Simulation summary

Formula  Symmetry  Case  Theory  Remark  Result
bare Ru(0001)  -  HfCl4 adsorbed on a full inhibitor layer of isopropanol (bound by iPrOH → C3H7O* + ½ H2; 3.8 per nm²), less one molecule per cell,, 1.57 nm² cell, gas at 10 Pa  transition-state theory on rev-vdW-DF2//r²SCAN+rVV10  not checked against measurements; the inhibitors move aside, over an unknown barrier; with estimated vibrations  log10(θ) at adsorption-desorption equilibrium for the intact molecule, 250 °C, reactions ignored 0.0
gaseous RuBr(CO)2⁺  -  cation of: bromodicarbonylruthenium  ωB97M-V//ωB97X-D3(BJ)  -  spin multiplicity of the lowest electronic state 1
gas-phase dissociation Si(nPr)(OMe)3⁺ → Si(nPr)(OMe)2 + OCH3⁺ (rearranged)  -  -  ωB97M-V//ωB97X-D3(BJ)  not checked against measurements  dissociation energy (T = 0 K) 3.51 eV
dimolybdenum nitride  I41/amd  unsupported 0.64-nm-thick nanosheet with (100) faces, made, 3 atomic layers thick, [001] transport direction, T = 300 K  PBEsol + non-self-consistent spin-orbit coupling on rescaled r²SCAN geometries  not checked against measurements  ballistic conductance per unit width G/W 4.85 G₀/nm; G_ballistic/A 0.593 ×10¹⁵ S/m²; per-area ballistic conductance ratio (G/A)/(G/A)_bulk 0.675; ratio of electrical conductivity to that of the bulk for a common constant relaxation time 0.404
wet-chemical oxidation of the Ge-Ge bond in a GeF3-GeH3 cluster representing germanium by aqueous PAA (peracetic acid)  -  multistep oxidation in 1 M etchant with 3 extra explicit solvent waters  r²SCAN-D4/SMD//B3LYP-D4  this method missed its lab check; in ωB97M-V/SMD it lies below a neighboring minimum, so is no barrier from that side  Gibbs free energy of the second transition state (H transfer) relative to the separated reactants at 25 °C 15.7 kJ/mol
Mg/Si co-substituted wurtzite AlN with cation-site fractions of 16.7% Mg and 16.7% Si  -  (0001) thin film under +1% biaxial strain, one quasirandom Al32Mg8Si8N48 supercell, monodomain state  PBEsol  the same calculation in r2SCAN+rVV10 missed its lab check  effective piezoelectric coefficient d33,f of a clamped film along the film normal 5.85 pm/V
H–P pair (neutral atoms, isolated)  -  lowest-energy spin-unrestricted solution found  scalar-relativistic r²SCAN  -  2M_S at R = 0.25 Å 2; 2M_S at R = 0.3 Å 2; 2M_S at R = 0.35 Å 2; 2M_S at R = 0.4 Å 2; 2M_S at R = 0.45 Å 2; 2M_S at R = 0.5 Å 2
[Bi(C2H3N3)(OH)(H2O)4]2+ in water  -  pentagonal pyramidal, singlet, ligand bound by 1 ring N, protonated at ring N; ligand, in any protonation state: 1,2,4-triazole  ωB97M-V/SMD//B3LYP-D4 with no outer waters  -  ligand ring N–Bi Wiberg bond order 0.32; bismuth–hydroxo Wiberg bond order (WBO) 0.74; WBI_min(Bi–OH2) 0.19; WBI_max(Bi–OH₂) 0.27
otherwise H-covered Ge(001)-2×1, strained by −3.0% in its plane  -  reaction Cl* + H* → HCl(g) (recombinative desorption) at the two atoms of one dimer (Ge-Cl and Ge-H), 2.41 nm² cell  HSE06-D3(BJ)//r²SCAN+rVV10 with a ωB97M-V cluster correction  r2SCAN+rVV10 missed its lab check on barriers  activation energy barrier (Ea) 1.98 eV; reverse barrier from the adsorbed products 0.16 eV; overall kinetic barrier for reaction and desorption (largest cumulative climb between any state and a later one) 2.13 eV
EtCp–SiI bond cleavage in adsorbed cyclo[C(CH2CH3)(SiI)CHCHCHCH] on Si-terminated NiSi2(111) (both fragments adsorbed)  -  -  rev-vdW-DF2  -  length of the breaking C-Si bond in the transition state 2.59 Å; abs(ν_imag) at the TS, rigid slab 51 cm-1; total net Bader charge of the adsorbed species in the TS geometry -0.45 e; ZPVE correction to the forward barrier height -0.03 eV
aqueous cleavage of the Ge-Ge bond of Ge(GeH3)(OH)2-GeH3 (a cluster model of germanium) by HF with HCl  -  explicit solvation by 3 extra waters, 1 molar etchant in preassociated form, associative channel  ωB97M-V/SMD//B3LYP-D4  this method missed its lab check  relative electronic energy of the product complex (separated reactants set to zero) -77.0 kJ/mol
amorphous Si3N4 with 4.3 NH2 and 4.3 NH per nm²  -  reaction N-H* + Hf(NMe2)4 → N-Hf(NMe2)3* + HNMe2 (Hf(NMe2)4 = tetrakis(dimethylamido)hafnium) at a full inhibitor layer of trichloro(propyl)silane (bound by Si(nPr)Cl3 + H* → SiC3H7Cl2* + HCl; 2.6 per nm²), 1.16 nm² cell  optB88-vdW//r²SCAN+rVV10  not checked against measurements; an unconfirmed saddle; its edge-sharing tetrahedra may be unusually reactive; one patch of a glass that a learned potential made; the slab has a lower form  apparent activation energy relative to the separated reactants 1.47 eV; activation barrier from the adsorbed state 2.56 eV; shift of the transition-state energy by the inhibitor, inhibited less uninhibited surface, each at its best site 2.41 eV
reaction Ti(N(CH3)2)2Cl2(g) + 3 SiH4(g) → TiSi2(s) + 2 CH3NCH2(g) + SiCl2(g) + 7 H2(g)  -  -  ωB97M(2) with measured sublimation enthalpies and rev-vdW-DF2's formation energy of the solid  the same calculation in ωB97M-V missed its lab check  enthalpy of reaction at 298 K 3.40 eV
a-In–Ga–Zn–O with cation ratio In:Ga:Zn = 1:3:6  -  O atom (bonded to 1 Ga and 2 Zn; 2.51 Å from the defect) at an O vacancy (charge +2; the missing O was bonded to 1 In and 3 Zn; nearest metals Zn at 2.2 Å, In at 2.4 Å, Zn at 2.8 Å, Ga at 3.0 Å and Zn at 3.0 Å)  r²SCAN  such values missed their lab check; a learned potential made the glass  ¹⁷O C_Q 3.45 MHz; asymmetry parameter of the nuclear quadrupole interaction 0.38
niobium nitride  P-6m2  Al diffusion by exchange with a vacancy, substitutional on the N site, paired with V_N  HSE06 on r²SCAN geometries  not checked against measurements; an upper bound; a hybrid on so coarse a k-mesh is unreliable in a metal; activation energies built on it missed their lab check  migration barrier within the (001) plane 3.61 eV
the reaction Ir(acac)(CO)2* → Ir(CH3C(O)CC(CH3)O)(CO)2* + H* on Ir(111) precovered with 5.6 CO per nm²  -  1.61 nm² cell, acac: acetylacetonate  RPBE//rev-vdW-DF2  the reactant is unbound in this method, so this means little  ETS − EIS, with the adsorbed reactant as initial state 2.19 eV
amorphous InGaZnO4  -  O atom (bonded to 2 Ga and 1 Zn; 3.53 Å from the defect) at interstitial H (charge +1; as a hydroxyl; nearest metals Ga at 2.5 Å, Zn at 2.5 Å, Zn at 2.5 Å, Zn at 2.6 Å and Ga at 3.0 Å)  r²SCAN  such values missed their lab check; a learned potential made the glass  ¹⁷O C_Q 5.12 MHz; asymmetry parameter of the nuclear quadrupole interaction 0.43
symmetric [1-10] tilt boundary Σ19 (116) with Al solute in its core in body-centred cubic Mo  -  substitutional solute on the Mo site, 1.63 atoms nm⁻²  r²SCAN + Landauer transport  this method missed its lab check on pure metals' clean boundaries; may not be converged  change in specific resistance relative to the clean grain boundary 0.065 fΩ m²; specific resistance 0.916 fΩ m²; mean probability of electron backscattering at the interface 53.1 %; Landauer conductance per unit area 0.5791 ×10¹⁵ S/m²
the intermediate in the aqueous oxidation of the Ge-Ge bond of GeH(OH)2-GeH3 (a cluster model of germanium) by HO2⁻  -  3 further explicit waters, etchant at 1 mol/L, multistep oxidation; at this point: adduct  B3LYP-D4/C-PCM  -  Ge–Ge(leaving group) distance 2.450 Å
near-interface Si dangling bond (back bonds: 2 N, 1 O) in Si2N2O on Si(001)  -  3.4 Å into the amorphous Si2N2O from interface 2, total charge +1, reaction: Si-H + H on an anion → bare Si + H2  r²SCAN + transition-state theory with a kT/h prefactor  one path at one site in one model; the bonds that change differ from those named; not checked against measurements  log10 of the backward rate constant in s⁻¹, including ZPE correction, at 125 °C 3.5; log10 of the backward rate constant in s⁻¹, including ZPE correction, at 400 °C 7.6
cluster of 6 Cu atoms on a WSe2 monolayer  -  most stable configuration found, no reaction with the surface  PBEsol  the same calculation in r2SCAN+rVV10 missed its lab check  Eb/n relative to isolated adatoms (positive = attractive) 1.19 eV; energy cost of splitting off one atom as an isolated adatom 2.14 eV; E_form per atom (vs. bulk metal) 1.51 eV; binding energy per atom relative to free atoms (positive = bound) 2.57 eV; fragmentation energy into adsorbed clusters of 4 and 2 atoms 2.61 eV; fragmentation energy into adsorbed clusters of 3 and 3 atoms 2.93 eV
gaseous Sn(OH)(OiPr)⁻  -  doublet, anion of: hydroxo(isopropoxo)tin  ωB97X-D3(BJ)  -  zero-point energy correction 2.980 eV
gas-phase dissociative electron attachment e⁻ + HfCp2H2 → HfCp2H + H⁻  -  -  B2GP-PLYP-D3(BJ)//ωB97X-D3(BJ)  not checked against measurements  reaction threshold energy from thermochemistry at 0 K 2.59 eV
Ag  Fm-3m  Fe on Ag's site  r²SCAN  a doubtful electronic state; the same calculation in PBEsol missed its lab check  trace of the relaxation volume tensor -3.4 Å³; rate of change of formation energy with (111) in-plane biaxial tensile strain 24 meV/%; strain coefficient of the formation energy for uniaxial stress along [100], tension positive 3 meV/%
gas-phase reaction SbMe2(OMe) → SbMe2 + OMe  -  -  ωB97M-V//PBE0-D3(BJ)  not checked against measurements  bond dissociation enthalpy at 298 K 283.9 kJ/mol; Gibbs free energy of reaction at 298 K and 1 bar 237 kJ/mol; Gibbs free energy of reaction at 500 K and 1 bar 204 kJ/mol; Gibbs free energy of reaction at 700 K and 1 bar 172 kJ/mol
a-SiO2 surface at a coverage of 4.1 OH/nm²  -  band of the antisymmetric C-H stretch of CH2 bonded to C and Si (mixed with the antisymmetric C-H stretch of CH2 bonded to two C; one mode per cell) at the reacting site after the step O-H* + Si(nPr)(OMe)3 → O-Si(nPr)(OMe)2* + MeOH, 1.5 nm² supercell  PBEsol  such values missed their lab check in r2SCAN+rVV10; one small patch, and a learned potential made the glass; the product may have lower forms  harmonic frequency 2968 cm-1
wet-etch step in which HF and H3O⁺ in water jointly break the Si-O bond of the SiO2 cluster model Si(OH)2F-OSi(OH)3  -  explicit solvation by 3 extra waters, 1 molar etchant in preassociated form, associative channel  DLPNO-CCSD(T)/CBS//B3LYP-D4 plus ωB97M-V/SMD solvation  this method missed its lab check  ΔG(separated reactants → reactant complex) at 25 °C 29.5 kJ/mol; relative Gibbs energy of TS1 (Si-F bond forming and H transfer, 25 °C, separated reactants taken as zero) 47.9 kJ/mol; Gibbs free energy of the first intermediate (adduct) relative to the separated reactants at 25 °C 34.7 kJ/mol; Gibbs free energy of the second transition state (H transfer) relative to the separated reactants at 25 °C 37.8 kJ/mol; relative Gibbs energy of the adduct INT2 (25 °C, separated reactants as zero) 33.4 kJ/mol; free energy of the third transition state (Si-O bond breaking) with respect to the isolated reactants at 25 °C 35.7 kJ/mol
SiH3Cl adsorbed on Si-terminated tetragonal WSi2(112)  -  -  optB88-vdW//rev-vdW-DF2  the same calculation in rev-vdW-DF2 missed its lab check on binding energies  harmonic Gibbs free energy of adsorption at 10 Pa and 200 °C 0.68 eV; harmonic Gibbs free energy of adsorption at 10 Pa and 300 °C 0.89 eV; harmonic Gibbs free energy of adsorption at 10 Pa and 400 °C 1.10 eV
hydrolysis of the Si-Si bond in SiH2(OH)-SiH2OH (a cluster model of silicon) in aqueous solution  -  microsolvated by 3 additional waters, in pure water, associative channel  PBE0-D3(BJ)/SMD//B3LYP-D4  this method missed its lab check; in ωB97M-V/SMD it lies below a neighboring minimum, so is no barrier from that side  free energy of TS1 with respect to the isolated reactants at 25 °C (Si–O formation with 2 H transfers) 75.2 kJ/mol
a-In–Ga–Zn–O with cation ratio In:Ga:Zn = 2:1:2  -  In atom (neighbours O at 2.10, 2.11, 2.17, 2.24 and 2.25 Å; nearest metal In at 3.10 Å; 3.14 Å from the defect) at an O vacancy (charge +1; the missing O was bonded to 2 Ga and 1 Zn; nearest metals Ga at 1.7 Å, Zn at 2.0 Å, Ga at 2.3 Å, Zn at 3.0 Å and In at 3.1 Å)  LAK on r²SCAN geometries  not checked against measurements; a learned potential made the glass; it may ionize in a larger cell; the isotropic part lacks core polarization; this form is never the stable one in HSE06  isotropic hyperfine constant A_iso of ¹¹⁵In 73.0 MHz; smallest-magnitude principal value of the ¹¹⁵In hyperfine tensor 72.0 MHz; ¹¹⁵In hyperfine coupling tensor principal component (intermediate in magnitude) 73.0 MHz; largest-magnitude principal value of the ¹¹⁵In hyperfine tensor 74.0 MHz
the gas-phase reaction CuO → Cu + O  -  -  PBE0-D3(BJ)  not checked against measurements  enthalpy of reaction at 298 K 269.8 kJ/mol; ΔS_reaction (T = 298 K, P = 1 bar) 93 J/(mol K)
bare Ta(110)  -  ordered monolayer of the phosphonic acid C12H27O3P (R-PO(OH)2 → RPO3H* + ½ H2, R = dodecyl), 3.72 molecules per nm², 2 per cell  rev-vdW-DF2  this kind of calculation missed its lab check; such tilts were far too large  average chain tilt angle with respect to the surface normal 49 degrees